DFT results

crystal & space group & functional & V/N [Å^3/atom] \\
\hline
Li$_2$CrO$_3$ & C2/m, no. 12 & r²SCAN & 8.2 \\